Computed values

Formula; Symmetry; Case; experiment; Functional; Remark; Heat of formation [eV atom⁻¹]
strontium metaphosphate (SrP2O6); C2/m; -; SrP2O6 (phase not stated): formation enthalpy -587.5 kcal/mol (derived from vapour pressure data, Knudsen effusion); PBEsol; -; -2.26
CaTl2SnSe4; I-42m; -; -; HSE06; -; -0.85
TiMo2CN2; P3m1; -; -; HSE06; -; -0.64
CsRbTl2Hg2S4; P2; -; -; PBEsol; -; -0.55
WMoRuPt; Pmmm; -; -; PBEsol; -; -0.19
KNaSb2O4; C2; -; -; r²SCAN+D3(BJ)-ATM; doubtful: it includes the strain energy of another functional's geometry; -1.65
La2NiAg; R3m; -; -; PBEsol; -; -0.14
SnZrBr6; R-3; -; -; PBEsol; -; -1.31
CuZn2GaS4; I-4; -; -; r²SCAN; -; -0.86
Mg2LaPtGa; I4mm; -; -; HSE06; doubtful: it includes the strain energy of another functional's geometry; -0.74
NiPdP; P-62m; -; -; PET-OMat-S (machine-learned potential); -; -0.33
Cd2GeSiAs4; I-42m; -; -; MACE-MPA-0 (machine-learned potential); -; -0.05
Sr4SeS3; Cmmm; -; -; LDA+SOC; -; -2.27
Au2CuIn2Sn; R3m; -; -; PET-MAD-S 1.6 (machine-learned potential); -; -0.12
Mg3CdS4; Cmmm; -; -; r²SCAN-L; -; -1.37
MgScPtRh; F-43m; -; -; r²SCAN+rVV10; -; -1.01
Ti2Ag2C; R-3m; -; -; HSE06; doubtful: it includes the strain energy of another functional's geometry; -0.45
Mg2AuAg; Fm-3m; relaxed from Fm-3m; -; OFR2; -; -0.41
Ge3Sn5; R3m; -; -; r²SCAN; -; 0.09
In2BAl2N5; R3m; -; -; PBEsol; -; -0.47
TaNb3V; Cm; -; -; PET-MAD-S 1.6 (machine-learned potential); -; 0.02
potassium auride oxide (K3AuO); Pm-3m; -; -; SevenNet-0 (machine-learned potential); -; -0.80
KTlTe2; I4/mcm; -; -; BEEF-vdW; -; -0.53
LaYCu2O6; R32; -; -; PBEsol; -; -2.06